DFT results

formula; functional; remark; result
Cr (110)/Ti-terminated Ti₃SiC₂ (0001); r2SCAN+rVV10; this method failed its lab check; "ideal work of separation 4.01 J/m2; work of adhesion W_ad (at most 2γ_metal) 4.01 J/m2"
orthorhombic Cu₃Sn (100)/trigonal ZrSe₂ (0001) interface; r2SCAN+rVV10; this method failed a lab check: work of separation; ideal work of separation 0.57 J/m2
Fm-3m Cu(100) on Fd-3m SrPd2(100); r2SCAN+rVV10; -; "ideal work of separation 2.63 J/m2; shortest film–substrate distance 2.49 Å; contact potential difference Φ(Cu) − Φ(SrPd₂) 0.73 eV"
tetragonal CuBSe₂ (103)/monoclinic Ta₂O₅ (100) interface; r2SCAN+rVV10; -; "ideal work of separation 0.78 J/m2; shortest film–substrate distance 1.33 Å; interfacial dipole shift 0.67 eV"
P-421m BaTe3(001) on C2/m Al2O3(100); r2SCAN+rVV10; -; "ideal work of separation 0.20 J/m2; shortest film–substrate distance 3.28 Å; interfacial dipole shift -0.45 eV"
hexagonal V₂AlC (0001)/face-centered cubic Ag (111) interface; r2SCAN+rVV10; -; "ideal work of separation 3.56 J/m2; shortest film–substrate distance 2.83 Å; contact potential difference Φ(V₂AlC) − Φ(Ag) 0.42 eV"
Ru(0001) on TiO2-ended BaTiO3(001) (cubic perovskite structure); r2SCAN+rVV10; this method failed a lab check: a work of adhesion's change between two substrates; "ideal work of separation 2.21 J/m2; work of adhesion W_ad (at most 2γ_metal) 2.21 J/m2; wetting angle 108 degrees"
CuAu (101)/Hf-terminated HfB₂ (0001); r2SCAN+rVV10; -; "ideal work of separation 4.08 J/m2; work of adhesion W_ad (at most 2γ_metal) 2.81 J/m2; wetting angle 0 degrees; equilibrium interface separation d_eq 2.25 Å"
tetragonal InGaSb₂ (100) [zincblende (110)]/hexagonal CuI (10-10) interface; r2SCAN+rVV10; -; "ideal work of separation 0.27 J/m2; shortest film–substrate distance 2.52 Å; interfacial dipole shift -0.29 eV"
tetragonal Zr₂Ni (110)/trigonal SrSb₂O₆ (11-20) interface; r2SCAN+rVV10; this method failed a lab check: work of separation; ideal work of separation 4.46 J/m2
C11b TaNi₂ (001)/rhombohedral BaTiO₃ (11-20) interface; r2SCAN+rVV10; this method failed a lab check: work of separation; ideal work of separation 1.57 J/m2
rhombohedral CuRhO₂ (01-12)/sodalite-type Ca₄Al₆O₁₃ (100) interface; r2SCAN+rVV10; -; "ideal work of separation 1.08 J/m2; shortest film–substrate distance 1.80 Å; interfacial dipole shift 1.51 eV"